DFT results

According to DFT-PBEsol, a slab cut parallel to the (10-10) plane of La₂PdAl₆ (~10 Å thick, indexed on the ordered crystal's axes, outermost Al replaced by In) has a work function of 3.35 eV.
At the MS-PBEl level, the (0 0 1) orthorhombic Si₃C surface [Cmcm] (d_slab = 10.0 Å) shows a work function of 4.57 eV.
According to DFT-PBEsol, a slab cut parallel to the (10-10) plane of CaAuSb (t ≈ 8 Å, outermost Au atoms replaced with In) has a work function of 4.53 eV.
At the DFT-r2SCAN level, the (1 0 0) orthorhombic NiS₂ surface [Pnnm] (d_slab = 4.5 Å) shows a work function of 4.97 eV.
According to DFT-PBEsol, a slab cut parallel to the (10-10) plane of LiTl₂TiCl₆ (~12 Å thick, indexed on the ordered crystal's axes, outermost Cl replaced by Br) has a work function of 4.11 eV.
According to DFT-PBEsol, the (0 1 0) orthorhombic Ag₇Cu₃ surface [Amm2] (d_slab = 4.0 Å) has a work function of 4.63 eV.
At the mTASK level, the (10-10) hexagonal Mg₂Si surface [P-62m] (d_slab = 12.2 Å) shows a work function of 2.87 eV.
According to SG4, the (1 0 0) tetragonal HfAg₃ surface [P4/nmm] (d_slab = 4.8 Å) has a work function of 3.87 eV.
According to DFT-PBEsol, the (0 1 0) monoclinic SrZn₂Sn₂ surface [P2₁/m] (d_slab = 9.0 Å) has a work function of 3.84 eV.
According to DFT (LDA), the (11-20) trigonal Zr₂O surface [P-3m1] (d_slab = 6.5 Å) has a work function of 2.47 eV.
At the DFT-r2SCAN level, the (1 0 1) tetragonal Mo₄Rh₅Zn surface [P4/mmm] (d_slab = 8.1 Å) shows a work function of 4.24 eV.
According to DFT-r2SCAN, the (10-10) trigonal LiYCu₂P₂ surface [P-3m1] (d_slab = 10.2 Å) has a work function of 4.54 eV.
According to DFT (LDA), the (1 1 0) tetragonal Y₄ScCu₅ surface [P4/mmm] (d_slab = 7.2 Å) has a work function of 3.50 eV.
At the vdW-DF-cx level, the (100) surface of MoAl [P4/nmm] (4.8 Å film) shows a work function of 4.23 eV.
At the DFT-HSE06 level, the (11-20) trigonal YPd₂ZnGa₂ surface [P-3m1] (d_slab = 4.3 Å) shows a work function of 4.39 eV.
According to DFT-PBEsol, the (0 1 0) monoclinic SrCa₃Zn surface [Cm] (d_slab = 6.2 Å) has a work function of 2.81 eV.
According to vdW-DF3-opt1, the (010) surface of Ba2AuN2 [C2/c] (8.5 Å film) has a work function of 2.25 eV.
According to HSE12s, the (11-20) hexagonal ZrNiSi surface [P6₃mc] (d_slab = 6.0 Å) (remark: doubtful: the cells may differ in a second way, such as a distortion that only some of them made, so their differences needn't come from the stated change) has a work function of 4.28 eV.
According to optB88-vdW, a neutral sulfur vacancy (V_S) (next to 2 Mo and 1 Ti) in a sheet of TiMoReS₆ (27-atom supercell) has a work function of 5.52 eV.
According to HSE03, the (0 1 0) orthorhombic Rb₂Pd₃S₄ surface [Fddd] (d_slab = 8.0 Å) has a work function of 4.59 eV.
At the DFT-PBEsol level, the (1 0 1) tetragonal CaSc₂In₃ surface [P4/mmm] (d_slab = 13.6 Å) shows a work function of 3.50 eV.
According to r2SCAN+SOC, the (1 1 0) tetragonal GaGe₂Bi surface [I-42d] (d_slab = 6.4 Å) has a work function of 4.50 eV.
At the HISS+SOC level, a slab cut parallel to the (101) plane of SrNi₂Ga₂ (~12 Å thick, indexed on the ordered crystal's axes, outermost Ga replaced by Si) shows a work function of 4.31 eV.
According to DFT-r2SCAN, a slab cut parallel to the (11-20) plane of SrAu₂Ga₂Sn (t ≈ 9 Å, outermost Au atoms replaced with Ag) has a work function of 3.74 eV.
At the HSEsol level, the (11-20) rhombohedral Zr₂AlC surface [R-3m] (d_slab = 6.6 Å) shows a work function of 3.08 eV.
According to DFT-PBEsol, the (001) surface of Ta6W5Ru [Immm] (20.3 Å film) has a work function of 4.85 eV.
At the WC level, the (110) surface of AgTeSe4 [P2/c] (7.9 Å film) shows a work function of 4.94 eV.
According to DFT (LDA), the (1 1 0) orthorhombic ScPt₂Si surface [Cmcm] (d_slab = 6.9 Å) has a work function of 5.27 eV.
At the DFT-r2SCAN level, the (11-20) surface of Ag5Cu2 [R-3m] (4.2 Å film) shows a work function of 4.19 eV.
At the BEEF-vdW level, a 2D sheet of tetragonal UNI [P4/nmm] (2-layer slab) (remark: doubtful) shows a work function of 4.74 eV.
At the vdW-DF level, the (1 0 0) orthorhombic NbRuAu surface [Cmcm] (d_slab = 6.1 Å) shows a work function of 3.93 eV.
At the DFT-r2SCAN level, the (10-10) hexagonal La₂Zn₃Al₆ surface [P-62m] (d_slab = 20.1 Å) shows a work function of 3.70 eV.